DFT results

Within optB88-vdW//rev-vdW-DF2, the reaction RhH(PF3)4* → Rh(PF3)4* + H* on Rh(111) precovered with 5.7 NH per nm² (1.57 nm² cell) (remark: the same calculation in rev-vdW-DF2 missed its lab check on clean surfaces' barriers; any barrier to entering the layer is left out) is found to have a transition-state energy referenced to the vapor-phase reactant of -1.04 eV.

Within B3LYP-D4/C-PCM, the second transition state in the aqueous cleavage of the Si-O bond of Si(NH2)(OH)2-OSiH3 (a cluster model of silicon oxynitride) by H2PO4⁻ (3 further explicit waters, etchant at 1 mol/L, associative path; at this point: Si-O breaks and H transfer) is found to have an internuclear distance of the scissile Si–O bond to the leaving group of 2.213 Å and an abs(ν_imag) of 116 cm^-1.

Within DFT-r2SCAN, an H atom (of a hydroxyl; nearest O at 0.978 and 1.96 Å; its O has Ga at 2.03 Å (which has 5 O), Ga at 2.05 Å (6 O), Ga at 2.28 Å (6 O)) at interstitial H (charge +1; as a hydroxyl; nearest metals Ga at 2.4 Å, Ga at 2.5 Å, In at 2.7 Å, Ga at 2.9 Å and Ga at 3.0 Å) in amorphous phase of In-Ga-Zn-O with 2:3:1 cation stoichiometry (remark: such values missed their lab check, which had only other elements; a learned potential made the glass) is found to have a C_Q(²H) of 0.253 MHz and an EFG asymmetry parameter η of 0.09.

Within HSE06-D3(BJ)//r²SCAN+rVV10, the etch step *TiF + HF(g) → *TiF-F + H (on 1 O) (HF splitting its H-F bond; once the site has reacted with 1 HF) on clean rutile TiO2(110) surface (in-plane supercell area: 1.15 nm2) (remark: not checked against measurements; sensitive to the slab's thickness) is found to have an E_ads of the reactant prior to reaction (more negative = stronger binding) of -0.81 eV and a ΔE_rxn (separated reactants → product) of -0.18 eV.